First-principles data

When orthorhombic ordered Mg0.5Zn0.5S0.25Se0.5Te0.25 (space group Amm2) is calculated with MS2, the electron band mass is 0.20 m_e. We ran DFT (PBEsol) on monoclinic AlInMgS2Te2 (space group C2) and found that its electron band mass is 0.24 m_e. When IrBiSe (space group P213) (-0.8% uniaxial strain along [111]) is calculated with DFT (PBEsol), the electron band mass is 0.26 m_e. We ran PBEsol+D3(BJ) on tetragonal CO2 (space group P42/mnm) and found that its electron band mass is 0.73 m_e. When rhombohedral CsIO3 (space group R3m) (-2.4% (0001) biaxial strain, out-of-plane dimension fixed) is calculated with BLYP, the electron band mass is 0.57 m_e. When LuScH4F2 (space group I4/mmm) is calculated with DFT (PBEsol), the electron band mass is 0.86 m_e. We ran DFT (PBEsol) on tetragonal Br2I2Rb2Sn (space group I4/mmm) and found that its electron band mass is 0.16 m_e. We ran rev-vdW-DF2 on hexagonal Se2SnZn (space group P63mc) (remark: doubtful) and found that its electron band mass is 0.18 m_e. When monoclinic LiLu2NbO6 (space group P21/c) (+0.8% (010) biaxial strain) is calculated with hybrid DFT (HSE06), the electron band mass is 1.30 m_e. When TeZn (strained +3.38% in shear between [110] and [001]) is calculated with PBEsol+D3(BJ), the electron band mass is 0.09 m_e. Experimentally, unstrained TeZn (cubic (Td), F-43m) has an electron mass of 0.12 m_e (single crystal). When trigonal Be7HgS5Se3 (space group P3m1) is calculated with DFT (PBEsol), the electron band mass is 0.73 m_e. When chalcopyrite AgInS2 (space group I-42d) (-1% uniaxial strain parallel to [110]) is calculated with hybrid DFT (HSE06), the electron band mass is 0.16 m_e. When orthorhombic AgCNSe (space group Pnnm) (-1.2% (010) biaxial strain) is calculated with DFT (r2SCAN), the electron band mass is 0.56 m_e. When orthorhombic ordered CuIn0.25Ga0.25Al0.5S2 (space group Amm2) (-1% uniaxial strain parallel to [100]) is calculated with DFT (r2SCAN), the electron band mass is 0.22 m_e. When orthorhombic GeS (space group Pnma) (strained +3.6% in shear between [010] and [001]) is calculated with rev-vdW-DF2, the electron band mass is 0.26 m_e. We ran LDA (VWN) on tetragonal AlO6Pb2Ta (space group P4/mmm) (remark: doubtful) and found that its electron band mass is 0.41 m_e. We ran rVV10 on triclinic C30H36Br2N2O4 (space group P-1) (at 0.5 GPa) (remark: doubtful: the cell isn't fully relaxed) and found that its electron band mass is 3.38 m_e. When tetragonal Cl3RbSr (space group P4/mbm) is calculated with BEEF-vdW, the electron band mass is 0.46 m_e. When AlGa4NP4 (space group P1) (-1.6% biaxial strain in the (001) plane) is calculated with DFT (r2SCAN), the electron band mass is 0.35 m_e. When filled β-cristobalite-type CsN2Ta is calculated with TASK, the electron band mass is 0.38 m_e. We ran MVS on SiC (space group P3m1) (+1.5% shear strain between [11-20] and [0001]) and found that its electron band mass is 0.35 m_e. Experiment gives unstrained SiC (alpha, wurtzite, P63mc) an electron mass of 0.6 m_e (300 K). We ran r2SCAN+D3(BJ) on In7GaSe4S4 (space group P3m1) and found that its electron band mass is 0.18 m_e. We ran r2SCAN+D3(BJ) on rhombohedral I2La2Pb (space group R-3m) (+0.5% (001) biaxial strain) (remark: doubtful) and found that its electron band mass is 0.43 m_e. When ZrSn2PtS8 (space group P3m1) (+3% uniaxial strain along [1-100]) is calculated with r2SCAN+rVV10 (remark: doubtful), the electron band mass is 0.67 m_e. When tetragonal H5Na2Sc (space group P4/mmm) is calculated with DFT (LDA), the electron band mass is 0.85 m_e. When monoclinic C2H3AgClN (space group P21/m) (at 3 GPa) is calculated with r2SCAN+D3(BJ) (remark: doubtful), the electron band mass is 1.66 m_e. When orthorhombic CdSe3Zn2 (space group Cmc21) (lattice fixed to that of Zn2CdS3) is calculated with DFT (r2SCAN), the electron band mass is 0.14 m_e. We ran SCAN on half-Heusler AsCoTi (space group F-43m) and found that its electron band mass is 2.54 m_e. We ran DFT (r2SCAN) on rhombohedral ordered Mg0.5Zn0.5S0.75Se0.25 (space group R3m) and found that its electron band mass is 0.22 m_e. When Cs2BeSi (space group Cmcm) is calculated with DFT (PBEsol), the electron band mass is 0.58 m_e. When CdZn3SeTe3 (space group Amm2) is calculated with DFT (r2SCAN), the electron band mass is 0.11 m_e. We ran mTASK on cubic N2Pt (space group Pa-3) (+1% uniaxial strain parallel to [001]) and found that its electron band mass is 0.48 m_e.